At the DFT-HSE06 level, ScY2CdN (space group P4/mmm, No. 123) (in the unit cell of MgY2ScN) shows a density of states within about 0.2 eV of the Fermi level of 0.475 states/eV per atom.
At the r2SCAN+SOC level, GaNiPdTi (space group F-43m, No. 216) shows a density of states within about 0.2 eV of the Fermi level of 0.785 states/eV per atom.
According to HISS, MnCo3Ga4 (space group P4/mmm) (+3% uniaxial strain along [001]) has a density of states within about 0.2 eV of the Fermi level of 0.260 states/eV per atom, a spin polarisation near the Fermi level of -33.71 %, a largest spin moment on one atom of 4.331 μB, an energy relative to the unstrained cell of 3.030 meV/atom and a uniaxial stress, positive in tension of -1.867 GPa.
According to r2SCAN+D3(BJ), La3CAs (space group Pm-3m, No. 221) has a density of states within about 0.2 eV of the Fermi level of 0.692 states/eV per atom.
According to DFT (LDA), LaOs2Al2B (space group P4/mmm) has a density of states within about 0.2 eV of the Fermi level of 0.325 states/eV per atom.
According to WC, IrLaNaSr2 (space group P4/mmm, No. 123) has a density of states within about 0.2 eV of the Fermi level of 0.618 states/eV per atom.
According to AM05, Ga2In2Ba (space group I4/mmm, No. 139) has a density of states within about 0.2 eV of the Fermi level of 0.244 states/eV per atom.
According to v2-sregTM, SnGe4C (space group I-4m2) (+0.75% biaxial strain in the (001) plane) (remark: doubtful: the average over energy may be far from the value at the Fermi level itself, and can even change the other way) has a density of states within about 0.2 eV of the Fermi level of 0.186 states/eV per atom.
According to rev-vdW-DF2, L12 Pt3Sn (space group Pm-3m) (+1% biaxial strain in the (001) plane) has a density of states within about 0.2 eV of the Fermi level of 0.323 states/eV per atom, a mean Fermi velocity of 3.005 10⁵ m/s, an energy relative to the unstrained cell of 2.221 meV/atom and a mean in-plane stress, positive in tension of 2.048 GPa.
According to DFT-HSE06, V2In (space group I4/mmm) has a density of states within about 0.2 eV of the Fermi level of 0.445 states/eV per atom, a mean Fermi velocity of 5.468 10⁵ m/s, a shear modulus (Hill average) of 96.15 GPa, a Young's modulus (Hill average) of 237.4 GPa, an elastic constant C11 of 265.6 GPa and an elastic constant C12 of 121.2 GPa.
At the vdW-DF-C09 level, PdO2F (space group C2221) (on the lattice of NiO2F) shows a density of states within about 0.2 eV of the Fermi level of 0.391 states/eV per atom.
At the DFT-r2SCAN level, Al3V2 (space group C2/m, No. 12) (+1% uniaxial deformation along [001]) shows a density of states within about 0.2 eV of the Fermi level of 0.345 states/eV per atom, an energy relative to the unstrained cell of 0.759 meV/atom and a uniaxial stress, positive in tension of 1.752 GPa.
According to MS-PBEl, In2Rh3Nb (space group P4/mmm, No. 123) has a density of states within about 0.2 eV of the Fermi level of 0.532 states/eV per atom.
According to TM, RuNi2AgAl4 (space group P4/mmm) has a density of states within about 0.2 eV of the Fermi level of 0.475 states/eV per atom.
At the HISS level, Zr2PdSb3 (space group P-4m2) shows a density of states within about 0.2 eV of the Fermi level of 0.333 states/eV per atom.
At the DFT-r2SCAN level, IrRuY (space group Imma, No. 74) (biaxial ε∥ = +1.5%, (001) plane) shows a density of states within about 0.2 eV of the Fermi level of 0.915 states/eV per atom, an energy relative to the unstrained cell of 5.045 meV/atom and a mean in-plane stress, positive in tension of 3.099 GPa.
According to rMS-RPBEl, orthorhombic NiGe (space group Pnma) (-3% biaxial strain in the (001) plane, other dimensions held) has a density of states within about 0.2 eV of the Fermi level of 0.307 states/eV per atom.
At the LDA (VWN) level, ZnCo4 (space group I4/m, No. 87) (at a pressure of 4 GPa) shows a density of states within about 0.2 eV of the Fermi level of 1.245 states/eV per atom, a spin polarisation near the Fermi level of -66.68 % and a largest spin moment on one atom of 1.494 μB.
According to DFT-PBEsol, Nb2TaZr (space group Fm-3m, No. 225) has a density of states within about 0.2 eV of the Fermi level of 1.707 states/eV per atom, a mean Fermi velocity of 4.449 10⁵ m/s, a shear modulus (Hill average) of 30.25 GPa, a Young's modulus (Hill average) of 85.40 GPa, an elastic constant C11 of 212.3 GPa and an elastic constant C12 of 135.1 GPa.
According to DFT-PBEsol, ordered In0.5Ga0.5Ni (space group P4/mmm, No. 123) has a density of states within about 0.2 eV of the Fermi level of 0.438 states/eV per atom, a mean Fermi velocity of 6.426 10⁵ m/s, a shear modulus (Hill average) of 51.83 GPa, a Young's modulus (Hill average) of 139.5 GPa, an elastic constant C11 of 192.8 GPa and an elastic constant C12 of 137.6 GPa.
According to DFT-PBEsol, Hf3Sb (space group Pm-3n, No. 223) (in the unit cell of Ti3Sb) has a density of states within about 0.2 eV of the Fermi level of 1.008 states/eV per atom.
According to SCAN, ZnAuCuZr (space group F-43m, No. 216) has a density of states within about 0.2 eV of the Fermi level of 0.345 states/eV per atom and a mean Fermi velocity of 5.465 10⁵ m/s.
According to DFT-PBEsol, InPd2Sr (space group P63/mmc, No. 194) (-1% uniaxial deformation along [11-20]) has a density of states within about 0.2 eV of the Fermi level of 0.471 states/eV per atom, an energy relative to the unstrained cell of 0.462 meV/atom and a uniaxial stress, positive in tension of -0.750 GPa.
According to DFT (LDA), ZnSc3S (space group Pm-3m, No. 221) has a density of states within about 0.2 eV of the Fermi level of 0.572 states/eV per atom, a shear modulus (Hill average) of 52.79 GPa, a Young's modulus (Hill average) of 131.5 GPa, an elastic constant C11 of 224.2 GPa, an elastic constant C12 of 17.00 GPa and an elastic constant C44 of 32.41 GPa.